Simulation summary

Compound; Symmetry; Case; Functional; Remark; Result
baddeleyite (zirconium dioxide); -; La at the Zr position complexed with F in an interstitial position; r2SCAN meta-GGA; "La_Zr–F_i(+1) can rearrange into a lower defect; the host may rearrange around La_Zr–F_i(+1); a lower state of La_Zr–F_i(+1) may be missing; F_i(+1) can rearrange into a lower defect; F_i can rearrange into a lower defect"; binding energy Eb ((La_Zr–Fᵢ)⁺ formed from La_Zr⁰ + Fᵢ⁺, energy released on pairing) 2.00 eV
strontium indium phosphide (SrIn₂P₂); P6₃/mmc, no. 194; H in an interstitial position, in the growth limit that most favours this defect; r2SCAN+rVV10 with HSE06 band edges; further charges may be stable; "defect formation energy ΔHD,q (q = +1, EF = EV) 1.37 eV; defect formation energy ΔHD,q (q = -1, EF = EV) 2.01 eV"